When P42/mnm IrO2(110) on P6322 SrTa4O11(10-12) is calculated with r2SCAN+rVV10 with HSE06 band edges (remark: this method failed a lab check: a barrier's change between two metals on one substrate), the φBn is 2.80 eV and the φBp is 2.11 eV.

When Cmcm Nb2B3(010) on P21/c La2SiO5(100) is calculated with r2SCAN+rVV10 with HSE06 band edges (remark: this method failed a lab check: a barrier's change between two metals on one substrate), the φBn is 1.60 eV and the φBp is 4.64 eV.

When the TiAl₃ (101)/Sr₂PdO₃ (001) interface is calculated with r2SCAN+rVV10 with HSE06 band edges (remark: this method failed a lab check: a barrier's change between two metals on one substrate), the φBn is 0.627 eV and the φBp is 1.40 eV.

When the ZnO (101̄0)–TiN (001) interface is calculated with r2SCAN+rVV10 with HSE06 band edges, the φBn is -0.588 eV.

We ran r2SCAN+rVV10 with HSE06 band edges on the TiAl (001)/Ga₄GeO₈ (201̄) interface (remark: this method failed a lab check: a barrier's change between two metals on one substrate) and found that its φBn is 0.591 eV and its φBp is 3.66 eV.

When the ScAl₃ (110)/LaLuO₃ (100) interface is calculated with r2SCAN+rVV10 with HSE06 band edges (remark: this method failed a lab check: a barrier's change between two metals on one substrate), the φBn is 2.83 eV and the φBp is 3.72 eV.

We ran r2SCAN+rVV10 with HSE06 band edges on the Nb₅Se₄ (110)/GdTaO₄ (111̄) interface (remark: this method failed a lab check: a barrier's change between two metals on one substrate; 4f levels left out) and found that its φBn is 1.43 eV and its φBp is 4.18 eV.

We ran r2SCAN+rVV10 with HSE06 band edges on the Ag (110)/Ag₂O₃ (010) interface (remark: this method failed a lab check: a barrier's change between two metals on one substrate) and found that its φBn is 0.385 eV and its φBp is 1.32 eV.

When the VP (101̄0)/hexagonal CdS (112̄0) interface is calculated with r2SCAN+rVV10 with HSE06 band edges (remark: this method failed a lab check: a barrier's change between two metals on one substrate), the φBn is 0.534 eV and the φBp is 1.66 eV.

When the Os (101̄1)/GaP (110) interface is calculated with r2SCAN+rVV10 with HSE06 band edges (remark: this method failed a lab check: a barrier's change between two metals on one substrate), the φBn is 0.944 eV and the φBp is 1.27 eV.

When the NbRu (101)/cubic ZrO₂ (111) interface is calculated with r2SCAN+rVV10 with HSE06 band edges (remark: this method failed a lab check: a barrier's change between two metals on one substrate), the φBn is 0.763 eV and the φBp is 4.23 eV.

When the CoSn₂ (101)/cubic C (100) interface is calculated with r2SCAN+rVV10 with HSE06 band edges (remark: this method failed a lab check: a barrier's change between two metals on one substrate), the φBn is 4.46 eV and the φBp is 0.847 eV.

We ran r2SCAN+rVV10 with HSE06 band edges on Fm-3m Au(100) on P-62m SrAs(10-10), fit 2 (remark: this method failed a lab check: a barrier's change between two metals on one substrate) and found that its φBn is 0.0654 eV and its φBp is 0.506 eV.

When the CrSb (101̄1)/hexagonal BN (0001) interface, fit 2 is calculated with r2SCAN+rVV10 with HSE06 band edges (remark: this method failed a lab check: a barrier's change between two metals on one substrate), the φBn is 1.68 eV and the φBp is 3.84 eV.

When a NiSi/In₂AsP (001) Schottky junction is calculated with r2SCAN with HSE06 band edges (remark: this method failed a lab check: a barrier's change between two contacts on one III–V crystal; this method failed a lab check: a barrier's change between two nitrides or other such compounds on Si or Ge), the φBn is 0.109 eV and the φBp is 0.642 eV.

When P4/nmm TaMoN(001) on F-43m NbFeSb(100) is calculated with r2SCAN+rVV10 with HSE06 band edges (remark: this method failed a lab check: a barrier's change between two metals on one substrate), the φBn is 0.537 eV and the φBp is 0.719 eV.